First-principles data

Formula & System & Theory & Remark & Effective correlation energy U_eff [eV] \\
\hline
N on O's site in amorphous Ga-Zn oxide (Ga:Zn = 2:1) & at an O site originally bonded to Ga at 1.83 Å, Ga at 1.94 Å, Zn at 2.09 Å & DD-PBE0 & a learned potential made the glass; not checked against measurements, and a related check on crystals missed; a single hole may be bound too weakly; one site in one model; includes a lasting rearrangement of the glass & 0.44 \\